Computed values

- Cr3NbTi2N6 (space group P3m1, trigonal): DFT-LDA N(E) within ~0.4 eV of EF 0.602 states/eV per atom, spin polarization near the Fermi level 28.21 %, largest atomic spin magnetic moment 1.848 μB
- Fr2NaLiS2 (space group P-4m2, tetragonal): r²SCAN mean atomic volume 30 Å3/atom